Calculated properties

When KSbO₃ [Pnma] (+1.2% equibiaxial strain in (100)) is calculated with GGA-PBEsol, the strain energy is 3.306 meV per atom and the average in-plane stress (σ_xx + σ_yy)/2 (tensile > 0) is 3.690 GPa.
When Hf₃CN₂ [P6₃22] (+2.4% equibiaxial strain in (0001)) is calculated with PET-MAD-S 1.6 (machine-learned potential), the strain energy is 21.79 meV per atom and the average in-plane stress (σ_xx + σ_yy)/2 (tensile > 0) is 11.75 GPa.
When CoSbS [P213] (-2.4% biaxial strain in the (001) plane) is calculated with MACE-MPA-0+D3(BJ) (machine-learned potential), the strain energy is 19.09 meV per atom and the average in-plane stress (σ_xx + σ_yy)/2 (tensile > 0) is -8.158 GPa.
When CoPt₂Ni [P3m1] (-1.5% equibiaxial strain in (0001)) is calculated with EAM (force field), the strain energy is 6.321 meV per atom and the average in-plane stress (σ_xx + σ_yy)/2 (tensile > 0) is -5.311 GPa.
We ran r²SCAN on W3MoO12 [P4/mmm] (+1.2% biaxial strain in the (110) plane) and found that its strain energy is 5.236 meV per atom and its average in-plane stress (σ_xx + σ_yy)/2 (tensile > 0) is 5.228 GPa.
We ran rev-vdW-DF2 on In3GaTe2Se2 [P3m1] (+2.4% biaxial strain in the (0001) plane) and found that its strain energy is 7.149 meV per atom and its average in-plane stress (σ_xx + σ_yy)/2 (tensile > 0) is 1.446 GPa.
We ran GFN1-xTB (tight binding) on Ga₆P₅As [P3m1] (under biaxial strain of +2% in the (0001) plane, other dimensions fixed) and found that its strain energy is 8.962 meV per atom and its average in-plane stress (σ_xx + σ_yy)/2 (tensile > 0) is 3.008 GPa.
When Mg3PAs [Pmm2] (+3% biaxial strain in the (001) plane) is calculated with PET-OMat-S (machine-learned potential), the strain energy is 13.59 meV per atom and the average in-plane stress (σ_xx + σ_yy)/2 (tensile > 0) is 2.983 GPa.
When cuprite Cu₂O (shear strain of +1.5% between the [001] and [110] directions) is calculated with rigid-ion Morse (force field), the strain energy is 0.180 meV per atom and the shear stress σ_s is 0.286 GPa.
We ran r²SCAN on GaAlNAs [Pmm2] (+0.75% [100] uniaxial strain) and found that its strain energy is 0.385 meV per atom and its uniaxial stress (+ tensile, − compressive) is 1.187 GPa.
When HfZrTi₂Si₄ [Pm] (+3% strain along [010], no Poisson relaxation) is calculated with PET-OMAD-S (machine-learned potential), the strain energy is 10.53 meV per atom and the uniaxial stress (+ tensile, − compressive) is 6.772 GPa.
When CaSe₂ [I4/mmm] (+2% [001] uniaxial strain) is calculated with rVV10, the strain energy is 1.167 meV per atom and the uniaxial stress (+ tensile, − compressive) is 0.667 GPa.